DFT results

zinc gallate (#74); HSE06; enthalpy of formation -1.83 eV/atom
CsK3AuCl3 (#221); BEEF-vdW; enthalpy of formation -1.67 eV/atom
Al5P2Sb3 (#160), using the Ga5P2Sb3 cell parameters; PBE0-1/3; calculated lowest direct bandgap 2.230 eV
CaHf2Ir2 (#139); LDA; average DOS within approximately ±0.2 eV of the Fermi level 0.654 states/eV per atom
NaLiIn2Te4 (I-4), +4.5% shear strain between [001] and [100]; r2SCAN; static dielectric constant 8.8
MgMnC2O6 (#148); r2SCAN; volume per atom 9.7 Å3/atom
GeSi3 (C2/m); r2SCAN; ρ_calc 3.141 g/cm3; mean NN distance 2.363 Å; lattice parameter along the a axis 12.88 Å; lattice parameter b 3.887 Å; cell length c 6.727 Å; β (conventional cell) 100.0 deg
Y2SnC (#166); PET-OMat-S (machine-learned potential); second-order elastic constant C44 38.08 GPa; VRH Poisson's ratio 0.244; aggregate compressional wave velocity VP 4.846 km s⁻¹; polycrystalline transverse sound velocity 2.819 km s⁻¹; elastic Debye temperature θD 329.4 K
Cd2MgSeTe2 (#5); DD-PBE0; calculated band-gap energy 0.95 eV
BaCd2C3N6 (#12); HSE06; calculated band-gap energy 3.74 eV
TlIn3H4S4 (#1); HISS; calculated band-gap energy 2.50 eV
Hf2PtSSe5 (#156), 4 GPa; rVV10 (remark: without LO-TO splitting); maximum zone-center phonon frequency (no LO-TO splitting) 313 cm-1